| Compound | Space group | System | Theory | Remark | Result |
|---|---|---|---|---|---|
| Ta<sub>2</sub>Nb<sub>2</sub>TiWN<sub>6</sub> | P-6 | - | PET-OMat-S (machine-learned potential) | - | minimum optical phonon frequency ω<sub>min</sub> at the Γ point (imaginary modes negative) 154.1 cm⁻¹ |
| Mo<sub>2</sub>Pt<sub>4</sub>NiSi<sub>5</sub> | Pm | - | PET-OMat-S (machine-learned potential) | without LO-TO splitting | highest-frequency Γ mode without LO–TO splitting 404 cm⁻¹ |
| Sb<sub>2</sub>SeTe<sub>2</sub> | - | freestanding sheet, +0.8% equibiaxial in-plane strain | PBE | - | calculated smallest direct gap 0.863 eV |
| ordered Ge<sub>0.75</sub>Si<sub>0.25</sub> | P-4m2 | +1.5% strain along the [100] axis, no transverse cell relaxation | PET-OMat-S (machine-learned potential) | without LO-TO splitting | highest-frequency Γ mode without LO–TO splitting 377 cm⁻¹ |